DFT results

Pd3ZnIn2 intermetallic (P4/mmm, no. 123)
functional: WC
remark: doubtful: it includes the strain energy of another functional's geometry
heat of formation: -0.53 eV/atom

V2Cr2GaSe8 (Imm2), (110) surface, 15.1 Å film
functional: vdW-DF-C09
E_vac − EF: 5.02 eV

NiTeO2 (P1, no. 1)
functional: PBEsol
unit cell dimension a: 4.846 Å
lattice parameter b: 7.048 Å
lattice parameter c: 7.125 Å

strontium indium phosphide (SrInP) (Pnma, no. 62), (100)-oriented surface, 11.1 Å thick
functional: HSE06
calculated Eg: 0.00 eV

Zr2Co2Sn (P4/mbm), (101) surface, 11.9 Å film
functional: HSE06
remark: doubtful: it includes the strain energy of another functional's geometry
specific surface energy: 1.94 J/m2

BaMg2MnSe4 (Cmcm)
functional: PBEsol+DMFT
highest long-lived on-site d-electron moment in the paramagnetic (PM) phase: 4.721 μB
maximum short-time (τ = 0) d-shell moment: 4.750 μB

barium cobalt oxide (Ba5Co5O14) (P-3m1, no. 164), substitutional hafnium on the barium site (6-fold site), 1 of 5 replaced
functional: r2SCAN+rVV10
total spin magnetic moment of the cell: 9 μB
largest local magnetic moment (spin contribution): 2.742 μB

ZnHg2STe2 (Cm, no. 8), neutral mercury on the tellurium site (site 3 of 4), 36-site supercell, all Δμ = 0 relative to the elemental phases
functional: PET-MAD-S 1.6 (machine-learned potential)
E_f: 1.39 eV

Hf6CN (P-31c, no. 163), substitutional zirconium on the hafnium site, 1 of 24 replaced
functional: optB88-vdW
electronic density of states near the Fermi level (within about 0.4 eV): 0.715 states/eV per atom

gallium tantalum oxide (GaTaO4) (C2/m, no. 12)
functional: MACE-MPA-0 (machine-learned potential)
bulk modulus K: 156 GPa

anti-CdCl2-type Cs2O
functional: PBE0@PBE
calculated Eg: 2.97 eV
lab value: band gap = 2.0 eV

CoFe (P-6m2), Mn substituting for Fe, 1 in 18
functional: r2SCAN+rVV10
ΔE_sub: 0.19 eV

Ni5Al intermetallic (P-62m, no. 189)
functional: r2SCAN
unit cell dimension a: 4.316 Å
lattice parameter c: 4.033 Å

silver copper iron oxide (AgCuFe2O4) (P-6m2, no. 187), substitutional manganese on the silver site, 1 of 4 replaced
functional: r2SCAN+rVV10
total spin magnetic moment of the cell: 44 μB
largest local magnetic moment (spin contribution): 4.032 μB

3R-AlAgO2, substitutional cadmium on the silver site, 1 of 7 replaced
functional: MACE-MPA-0 (machine-learned potential)
ΔE_sub: -0.20 eV

rubidium scandium oxide (RbScO2) (I-42d, no. 122)
functional: SevenNet-0 (machine-learned potential)
heat of formation: -2.74 eV/atom

MgGeNb2O8 (Cm, no. 8), substitutional tin on the niobium site (site 2 of 2), 1 of 8 replaced
functional: LDA+U
total spin magnetic moment of the cell: 1 μB
largest local magnetic moment (spin contribution): 0.699 μB

calcium hafnium tantalum nitride (Ca3Hf2TaN6) (C2/m, no. 12), (100)-oriented surface, 6.9 Å thick
functional: r2SCAN
electronic density of states near the Fermi level (within about 0.2 eV): 0.216 states/eV per atom

IrNi3 (P4/mmm)
functional: PET-OMat-S (machine-learned potential)
volume per atom: 11.8 Å^3/atom

Mg2Ag3In intermetallic (P-3m1, no. 164), (11-20)-oriented surface, 9.4 Å thick
functional: PBEsol
specific surface energy: 0.88 J/m2

ordered In0.25Al0.75As0.75Sb0.25 (Pm, no. 6), substitutional zinc on the aluminum site (next to 4 As), 1 of 12 replaced
functional: HSE06
calculated largest eigenvalue gap in the neighborhood of the Fermi level: 1.379 eV
calculated HOMO-LUMO gap: 0.000 eV

ScNaP2S6 (Fdd2, no. 43), substitutional magnesium on the scandium site, 1 of 4 replaced
functional: r2SCAN
calculated largest eigenvalue gap in the neighborhood of the Fermi level: 2.885 eV
calculated HOMO-LUMO gap: 0.000 eV

Ta3NbRu5Co intermetallic (Cm, no. 8)
functional: PBEsol
heat of formation: -0.27 eV/atom

IrGa2 intermetallic (P-62m, no. 189), (10-10)-oriented surface, 12.3 Å thick
functional: PBEsol
specific surface energy: 1.48 J/m2